Computed values

Task: estimate the DFT-PBEsol result for Cs₂ScGaTe₄ in C2, monoclinic (remark: without LO-TO splitting).
Answer: top optical phonon 273 cm-1

Q: What does LAK give for PbRuTeO₆ in P312, trigonal (+2% biaxial (0001) strain at constant perpendicular cell length)?
A: The calculated band gap is 0.6 eV.